When Li2ZrN2 in P-3m1 (+1.6% biaxial strain in the (0001) plane, other dimensions held) is calculated with HSE06@PBE, the theoretical band gap is 3.1 eV.